DFT results

We ran DFT (LDA) on rhombohedral Al<sub>2</sub>Ga<sub>3</sub>AsSb<sub>4</sub> (R3m, rhombohedral) (uniaxial [0001] strain of -2.4%) and found that its DOS near E<sub>F</sub> (about ±0.2 eV) is 0.054 states/eV per atom.